Simulation summary

Ba6Ni5O15 (R32), temperature: 300
functional: Boltzmann equation in r2SCAN+U
mean phonon Γ/ω (r2SCAN+U, 300 K): 6.4 %
proportion of κ<sub>lat</sub> due to intermode phonon tunnelling at 300 K (Boltzmann transport, r²SCAN+U): 22.90 %

NiTaO<sub>4</sub> (I4<sub>1</sub>md)
functional: Boltzmann equation in r2SCAN+U
mean phonon Γ/ω (r2SCAN+U, 300 K): 1.8 %

Cu<sub>2</sub>Ta<sub>4</sub>O<sub>11</sub> (C2/c), temperature: 300
functional: Boltzmann equation in r2SCAN+U
mean phonon Γ/ω (r2SCAN+U, 300 K): 8.4 %

TaMoO<sub>4</sub> (P2/c), temperature: 300
functional: Boltzmann equation in r2SCAN+U
mean phonon Γ/ω (r2SCAN+U, 300 K): 1.1 %
proportion of κ<sub>lat</sub> due to intermode phonon tunnelling at 300 K (Boltzmann transport, r²SCAN+U): 1.80 %